Computed values

Compound	Symmetry	Functional	Remark	E_form [eV atom⁻¹]
Mo4SeS	P3m1	PET-OMAD-S (machine-learned potential)	doubtful: it includes the strain energy of another functional's geometry	0.07
Ir₃PdGeSi₃	Pm, No. 6	revPBE	-	-0.58
BaLaAu₁₀	Pmmm, No. 47	PBE	-	-0.31
AuBe	R-3m	PBEsol+SOC	-	0.02